DFT results

[DFT (r2SCAN)] Cu2 In1 Zr2 (P4/mbm), spin-paired calculation: volumetric mass density = 7.85 g/cm3, crystal binding energy relative to isolated atoms = 4.64 eV per atom, DOS at the Fermi level = 0.629 per eV per atom
[DFT (r2SCAN)] Ge1 Si2 Ta5 (I4/mcm): computed band gap Eg = 0.0 eV